1. YIn3S6 (P21/m): HSE06+D3 computed smallest direct band-gap energy E_g,dir 2.52 eV, ρ 5.03 g/cm3, energy above the convex hull of competing phases 11 meV atom⁻¹ [experiment: YIn3S6 (orthorhombic, Pbam): density 4.38 g/cm³ (directly measured density)]
2. La1 Pd5 (P6/mmm): r²SCAN lowest principal resistivity ρ_min at 300 K (phonon scattering only) 41.55 uOhm cm
3. Cr1 S4 Ti1 V1 (Cm): r²SCAN r2SCAN BTE mean free path Λ_50 at 50% thermal conductivity accumulation at 300 K 54.8 nm, four-phonon contribution to the total scattering rate of heat-carrying phonons at 300 K (BTE, r2SCAN) 5.7 %
4. Fe1 O5 Ti2 (Cmcm): r²SCAN r2SCAN BTE mean free path Λ_50 at 50% thermal conductivity accumulation at 300 K 44.3 nm, four-phonon contribution to the total scattering rate of heat-carrying phonons at 300 K (BTE, r2SCAN) 9.7 %
5. In1 Te4 Zr2 (C2/m): r²SCAN heat of formation -0.88 eV atom⁻¹
6. Be1 Cu2 Ge1 S4 (001) (I-42m): r²SCAN surface energy 0.65 J/m2
7. BiScO3 (C2/c): r2SCAN+rVV10 compression modulus 103 GPa
8. Ba4Au3Ga (Pmm2): r2SCAN+rVV10 shear modulus G 12 GPa, E 32 GPa
9. O-phase Ti2NbAl: r²SCAN relative width of the superconducting gap distribution on the Fermi surface in r2SCAN, with any spin-orbit coupling correction 67 %, clean-limit λ_L (r2SCAN, SOC-corrected where applicable) 85 nm, clean-limit coherence length 246 nm, λ × mean-squared phonon energy from r2SCAN (SOC correction included, if any) 247 meV², r2SCAN logarithmically averaged phonon energy ħω_log, with the spin-orbit coupling correction if any 20.1 meV
10. As3 Ca2 P1 Si2 (C2): r2SCANh average volume per atom 23.5 Å^3/atom
11. Au7 Pd1 (110) (Fm-3m): r²SCAN surface energy 1.14 J/m2
12. Al1 Si1 Te3 (P-31m): r2SCAN+D4 compression modulus 28 GPa
13. TiVInC (P-3m1), (10-10) surface: r²SCAN workfunction 4.13 eV
14. In1 Te1 (P6_3/mmc): r2SCAN's bands fitted to HSE06's (with spin-orbit coupling) HSE06 band gap of the underlying bands, including spin–orbit coupling 0.70 eV
15. W3Al8 (C2/m), (113) surface: r²SCAN surface energy 1.74 J/m2
16. Bi1 Mo1 O4 (Cmcm): r²SCAN average volume per atom 13.5 Å^3/atom